Calculated properties

TiTa3B8 (P6/mmm), spin-orbit: if heavy
functional: Eliashberg theory (on r2SCAN's linear response, with PBEsol's spin-orbit correction)
r2SCAN superconducting transition temperature from isotropic Eliashberg theory including any spin-orbit correction: 3.2 K
anisotropic Eliashberg T$_c$ (r2SCAN, with any spin-orbit correction): 3.5 K
electron-phonon coupling constant: 0.55
logarithmic average phonon frequency ω$_{log}$: 30.2 meV
Sommerfeld coefficient γ (r2SCAN, SOC-corrected where applicable): 11.16 mJ/(mol K²)
clean-limit London penetration depth (r2SCAN, with any spin-orbit correction): 34 nm

VMn (Pm-3m)
functional: DFT-r2SCAN
bulk modulus B: 89 GPa